Computed values

With r²SCAN, we obtain for SrPtZn (P-62m, no. 189) a ΔEf of -0.7 eV atom⁻¹.